{"compound": "monoclinic As2Te3", "method": "r2SCAN+D4", "electron DOS mass [m0]": 0.49, "minimum CB to CB+1 separation ΔE_min around the CBM [eV]": 0.08, "lightest principal electron mass [m0]": 0.09, "largest principal value of the conduction-band effective mass tensor [m0]": 0.91, "interband spacing to the next-higher band at the electron band edge [eV]": 0.09, "hole DOS mass [m0]": 1.03, "experiment": "electron mass = 0.36 m_e (300 K)"}
{"compound": "tetragonal SrTiN2", "space_group": "P4/nmm, #129", "method": "r2SCAN", "electron DOS mass [m0]": 1.09, "lightest principal electron mass [m0]": 0.22, "interband spacing to the next-higher band at the electron band edge [eV]": 1.71, "hole DOS mass [m0]": 1.74, "smallest principal effective mass of holes [m0]": 0.43, "largest principal effective mass of holes [m0]": 2.56}
{"compound": "α-SnO", "space_group": "P4/nmm, #129", "method": "r2SCAN", "electron DOS mass [m0]": 0.47, "lightest principal electron mass [m0]": 0.22, "largest principal value of the conduction-band effective mass tensor [m0]": 0.42, "interband spacing to the next-higher band at the electron band edge [eV]": 0.00, "hole DOS mass [m0]": 2.34, "smallest principal effective mass of holes [m0]": 0.80}
{"compound": "orthorhombic LiCaSb", "space_group": "Pnma, #62", "method": "r2SCAN", "electron DOS mass [m0]": 0.83, "lightest principal electron mass [m0]": 0.23, "largest principal value of the conduction-band effective mass tensor [m0]": 1.06, "interband spacing to the next-higher band at the electron band edge [eV]": 0.59, "hole DOS mass [m0]": 0.35, "smallest principal effective mass of holes [m0]": 0.15}
{"compound": "2H-CdI2", "method": "r2SCAN+rVV10", "electron DOS mass [m0]": 1.90, "lightest principal electron mass [m0]": 0.43, "largest principal value of the conduction-band effective mass tensor [m0]": 1.03, "interband spacing to the next-higher band at the electron band edge [eV]": 2.76, "hole DOS mass [m0]": 5.05, "smallest principal effective mass of holes [m0]": 0.69}
{"compound": "orthorhombic CaZn2AsP", "space_group": "Pnma, #62", "method": "r2SCAN", "electron DOS mass [m0]": 0.63, "lightest principal electron mass [m0]": 0.33, "largest principal value of the conduction-band effective mass tensor [m0]": 0.38, "interband spacing to the next-higher band at the electron band edge [eV]": 0.00, "hole DOS mass [m0]": 0.81, "smallest principal effective mass of holes [m0]": 0.16}
{"compound": "monoclinic Rb2AgAuBr6", "space_group": "C2/m, #12", "method": "r2SCAN+rVV10", "electron DOS mass [m0]": 1.32, "lightest principal electron mass [m0]": 0.19, "interband spacing to the next-higher band at the electron band edge [eV]": 3.62, "hole DOS mass [m0]": 1.45, "smallest principal effective mass of holes [m0]": 0.41, "largest principal effective mass of holes [m0]": 0.63}
{"compound": "orthorhombic Al2SiCN2", "space_group": "Imm2, #44", "method": "r2SCAN", "electron DOS mass [m0]": 0.55, "lightest principal electron mass [m0]": 0.30, "largest principal value of the conduction-band effective mass tensor [m0]": 0.41, "interband spacing to the next-higher band at the electron band edge [eV]": 3.29, "hole DOS mass [m0]": 1.64, "smallest principal effective mass of holes [m0]": 0.28}